| Formula | Space group | System | Theory | Near-Fermi-level density of states (DOS, window half-width ≈ 0.4 eV) [states/eV per atom] |
|---|---|---|---|---|
| Ni$_5$Ge$_2$ | Cccm | point defect $\mathrm{V_{Ge}}^{0}$, 28 atoms per supercell | r²SCAN | 0.815 |
| delta-Sb2Te | - | Sb-site Lu (site 1 of 3), 1 in every 24 substituted | HSEsol | 0.178 |
| Zr$_2$TaMoC$_4$ | P1 | - | HSE | 0.293 |
| YB$_6$ | Pm-3m | point defect $\mathrm{In_{Y}}$, substitution level 1/8 | HISS | 0.092 |
| ordered Sr$_{0.75}$Ca$_{0.25}$Al$_2$ | P3m1 | point defect $\mathrm{Na_{Sr}}$ (next to 12 Al and 4 Sr), substitution level 1/9 | r²SCAN | 0.440 |
| IrNiCuAl$_3$ | P4mm | - | GGA-PBEsol | 0.267 |
| PdAl2 | Fm-3m | Fe substituting for Pd, 1 in 16 | HSE | 0.321 |
| TaTiCu$_3$Ga | Amm2 | - | v2-sregTM | 0.922 |
| RuIn2 | P4/mmm | neutral Ru vacancy, 24-atom cell | HISS | 0.323 |
| B2 TiRu | - | point defect $\mathrm{Mo_{Ti}}$, substitution level 1/16 | r²SCAN | 0.357 |
| Zr$_2$Ni$_2$P$_3$ | P-1 | - | EV93 | 0.457 |
| BaLa3Ag4 | P4/mmm | In substituting for Ag, 1 in 16 | BEEF-vdW | 1.073 |